At the r2SCAN meta-GGA level, an O atom (bonded to 1 Ga and 2 Zn; 2.92 Å from the defect) at interstitial H (charge -1; as H on metal; nearest metals Zn at 1.6 Å, In at 1.8 Å, Zn at 3.0 Å, Ga at 3.2 Å and In at 3.3 Å) in amorphous InGaZnO4 (cooled at 270 K/ps) (remark: such values missed their lab check; a learned potential made the glass; usually not the lowest form at this charge; includes a lasting rearrangement of the glass) shows a ¹⁷O quadrupolar coupling constant C_Q of -4.56 MHz and an electric field gradient asymmetry parameter of 0.62.